Calculated properties

We ran r2SCAN+rVV10 on La3MgO (#47) and found that its bare intraband plasma frequency ħω_p is 3.66 eV, its lowest principal unscreened plasma frequency is 3.25 eV, its lowest volume plasmon energy Ep is 11.18 eV, its LSPR quality factor −ε′/ε″ (λ = 633 nm) is 0.58, its solar absorptance at zero transmittance is 36 % and its visible light transmittance of a 10 nm film is 33 %.